First-principles data

| Formula | Space group | Functional | Result |
|---|---|---|---|
| MoTaB3 | Cmcm | DFT (r2SCAN) | average partial charge on tantalum by Bader partitioning 1.58 e; average partial charge on molybdenum by Bader partitioning 0.74 e; average partial charge on boron by Bader partitioning -0.77 e |
| Ce2PoO6 | P-3m1 | r2SCAN shifted to the HSE06 gap | refractive index perpendicular to the c axis at 589 nm 2.66; refractive index along the c axis at 589 nm 2.78 |
| YRuCu | Cmcm | DFT (r2SCAN) | DOS(EF) 0.63 per eV per atom |
| BaBi2Mo4O16 | C2/c | DFT (r2SCAN) | 4d orbital population per Mo atom (occupied states) 3.4; barycentre of the filled part of the Mo 4d band referenced to the valence band edge Ev -3.99 eV; 2p orbital population per O atom (occupied states) 4.8; barycentre of the filled part of the O 2p band referenced to the valence band edge Ev -2.38 eV |